Fe8Hg (I4/mmm) by vdW-DF2 → net magnetization 2.1 μ_B/atom
Sc₆IrCo₅ intermetallic (#65) by HSE06 → net magnetization 0.1 μ_B/atom
Co₂Pd₂Cu₃ intermetallic (#44), +2% strain along [100], no Poisson relaxation by PBEsol → net magnetization 0.6 μ_B/atom
MgNbCo₂ intermetallic (#225) by MS1 → net magnetization 0.3 μ_B/atom
Fe3Co3Pd2 (P4mm), at 3 GPa by r²SCAN → net magnetization 1.9 μ_B/atom
MnFe₃Co₂Pd₄ intermetallic (#25) by HSE03 → net magnetization 1.9 μ_B/atom
ZrMnO₄ (zirconium manganese oxide) (#14) by optB88-vdW → net magnetization 0.0 μ_B/atom
Rh₄Fe intermetallic (#166) by r²SCAN → net magnetization 0.7 μ_B/atom
Ni₃Cd intermetallic (#25) by LDA → net magnetization 0.1 μ_B/atom
Fe₄Pt intermetallic (#87), UUD spin structure by PBEsol → net magnetization 0.4 μ_B/atom
Co₂AlSi (cobalt aluminum silicide) (#225), FM state by OFR2 → net magnetization 0.3 μ_B/atom
Mn₄Pt₅Ni intermetallic (#123), at 1.5 GPa by r²SCAN → net magnetization 1.9 μ_B/atom
V₃Ru₂Fe₂ intermetallic (#12), ferromagnetic alignment by PBEsol → net magnetization 0.3 μ_B/atom
Fe₃Cu intermetallic (#123), fixed Fe₃Ir cell by PBEsol+SOC → net magnetization 1.9 μ_B/atom
LuMoO₄ (lutetium molybdenum oxide) (#15) by r²SCAN → net magnetization 0.2 μ_B/atom
CoN₂ (cobalt nitride) (#58) by SCAN+rVV10 → net magnetization 0.2 μ_B/atom